First-principles data

GGA-PBEsol gives Sn3In (space group I-42d) (remark: doubtful: the k-mesh, or the interpolation on it, may be too coarse) a density of states within about 0.2 eV of the Fermi level of 0.420 states/eV per atom. GGA-PBEsol predicts that Au5Ni4 (space group C2/m) (on the lattice of Pt5Ni4) has a density of states within about 0.2 eV of the Fermi level of 1.222 states/eV per atom and a largest spin moment on one atom of 0.176 μB. r²SCAN predicts that Ga2Se2Te (space group R3m) (in the unit cell of Sb2Se2Te) has a density of states within about 0.2 eV of the Fermi level of 0.337 states/eV per atom. SCAN gives W2MoTa (space group Fm-3m) a density of states within about 0.2 eV of the Fermi level of 0.425 states/eV per atom. MS0 predicts that Ag3AuBa2Ge4 (space group P-4m2) has a density of states within about 0.2 eV of the Fermi level of 0.469 states/eV per atom. MGGAC predicts that ZnAu6Sc (space group P4/mmm) (in the unit cell of TiAu6Zn) has a density of states within about 0.2 eV of the Fermi level of 0.489 states/eV per atom. GGA-PBEsol gives Ni7Si (space group Fm-3m) (uniaxially strained by +1.2% along [111]) a density of states within about 0.2 eV of the Fermi level of 1.272 states/eV per atom, a spin polarisation near the Fermi level of -63.77 %, a largest spin moment on one atom of 0.600 μB, an energy relative to the unstrained cell of 1.457 meV/atom and a uniaxial stress, positive in tension of 4.035 GPa. r2SCAN-L predicts that Ni4RhTa (space group F-43m) ((111)-plane biaxial strain: +2%) has a density of states within about 0.2 eV of the Fermi level of 1.122 states/eV per atom. LDA gives Sc4Sb2SiP (space group P-3m1) a density of states within about 0.2 eV of the Fermi level of 0.366 states/eV per atom. GGA-PBEsol gives CaCuOSe (space group P4/nmm) (on the lattice of CaCuOTe) (remark: doubtful) a density of states within about 0.2 eV of the Fermi level of 0.925 states/eV per atom. r²SCAN gives Al4CuRu2 (space group R-3m) a density of states within about 0.2 eV of the Fermi level of 0.248 states/eV per atom. GGA-PBEsol predicts that CuZnPtFe (space group I-4m2) has a density of states within about 0.2 eV of the Fermi level of 0.390 states/eV per atom, a mean Fermi velocity of 4.792 10⁵ m/s, a spin polarisation near the Fermi level of -17.32 %, a largest spin moment on one atom of 2.712 μB, a magnetocrystalline anisotropy per volume (positive for an easy axis) of -4.371 MJ/m³ and an orbital moment of the most magnetic element of 0.090 μB. GGA-PBEsol predicts that AlZnBa2 (space group Imm2) ((100) in-plane biaxial strain of -2.25%, no out-of-plane cell relaxation) (remark: doubtful: the k-mesh, or the interpolation on it, may be too coarse) has a density of states within about 0.2 eV of the Fermi level of 0.769 states/eV per atom, a mean Fermi velocity of 3.635 10⁵ m/s and an energy relative to the unstrained cell of 7.444 meV/atom. rMS-RPBEl predicts that Bi2InAu2 (space group P21/m) (remark: doubtful) has a density of states within about 0.2 eV of the Fermi level of 0.349 states/eV per atom. revTPSS predicts that AgCoW2 (space group Pmm2) has a density of states within about 0.2 eV of the Fermi level of 0.827 states/eV per atom and a mean Fermi velocity of 3.236 10⁵ m/s. r²SCAN predicts that Ni3PtSe6 (space group R3) has a density of states within about 0.2 eV of the Fermi level of 0.536 states/eV per atom.